Computed values

formula, space group, method, remark, result, observed
Sr4RuO6, R-3c, HSE06, -, calculated minimum direct energy gap 1.94 eV, -
MgV3O7, Cm, r2SCAN+U, -, calculated minimum direct energy gap 1.69 eV, -
mercury oxide HgO, No. 76, HSE06, -, calculated minimum direct energy gap 2.94 eV, -
potassium strontium phosphide KSrP, No. 129, r2SCAN+rVV10, -, calculated minimum direct energy gap 1.63 eV, -
magnesium zinc selenide Mg5Zn2Se7, No. 156, HSE06, -, calculated minimum direct energy gap 1.18 eV, -
lithium magnesium sulfide Li2Mg2S3, No. 166, HSE06+D3, -, calculated minimum direct energy gap 5.09 eV; calculated density 2.43 g cm⁻³; energy relative to competing phases 18 meV per atom, -
Mg6S5Se, No. 12, HSE06, -, calculated minimum direct energy gap 3.63 eV; calculated density 2.96 g cm⁻³; energy relative to competing phases 10 meV per atom, -
cesium lithium hafnium oxide Cs2Li2HfO4, No. 64, HSE06, -, calculated minimum direct energy gap 4.69 eV; calculated SOC-corrected band gap 4.69 eV; calculated density 4.90 g cm⁻³; energy relative to competing phases 25 meV per atom, -
rhombohedral MoS2, -, r2SCAN+rVV10, -, calculated minimum direct energy gap 1.79 eV, -
zinc beryllium sulfide Zn3Be11S13, No. 1, HSE06, -, calculated minimum direct energy gap 2.62 eV, -
AsCu2S4Tl, No. 40, HSE06, -, calculated minimum direct energy gap 2.11 eV; calculated SOC-corrected band gap 2.03 eV; calculated density 4.91 g cm⁻³; energy relative to competing phases 31 meV per atom, -
copper molybdenum oxide Cu3Mo2O9, No. 2, r2SCAN+U, -, calculated minimum direct energy gap 2.11 eV, -
thulium rhodium telluride TmRhTe, No. 216, HSE06, 4f levels left out, calculated minimum direct energy gap 0.57 eV, -
ilmenite-type MgO3Si, -, HSE06, -, calculated minimum direct energy gap 8.30 eV; calculated density 3.82 g cm⁻³, "density 3.795 g/cm³ (ilmenite structure, 298 K); MgO3Si (enstatite, Pbca): band gap 8.8 eV (300 K, normal-incidence specular reflectance)"
Bi2ThO4F2, Cmcm, HSE06, -, calculated minimum direct energy gap 4.20 eV; calculated density 9.17 g cm⁻³; energy relative to competing phases 37 meV per atom, -
Br4Ca3SnTe2, No. 160, HSE06+D3, -, calculated minimum direct energy gap 2.41 eV; calculated density 4.34 g cm⁻³; energy relative to competing phases 35 meV per atom, -
F3Nb2O3, No. 8, r2SCAN+rVV10, -, calculated minimum direct energy gap 0.61 eV, -
platinum tin sulfide PtSnS, No. 198, r²SCAN, -, calculated minimum direct energy gap 1.18 eV, -
AlAsGe, No. 156, HSE06, -, calculated minimum direct energy gap 1.43 eV, -
strontium hafnium oxide Sr3Hf2O7, No. 36, HSE06, -, calculated minimum direct energy gap 5.84 eV, -
rubidium palladium telluride Rb2PdTe, No. 63, HSE06, -, calculated minimum direct energy gap 1.80 eV; calculated SOC-corrected band gap 1.66 eV, -
vanadium tungsten oxide V2WO8, No. 14, r2SCAN+U, -, calculated minimum direct energy gap 2.24 eV, -
sellaite (F2Mg), -, HSE06, -, calculated minimum direct energy gap 9.47 eV, "optical gap 11.8 eV (single crystal, approximate one-photon absorption edge)"
ZnWN2, P3m1, HSE06, -, calculated minimum direct energy gap 1.95 eV; calculated density 10.99 g cm⁻³; energy relative to competing phases 9 meV per atom, -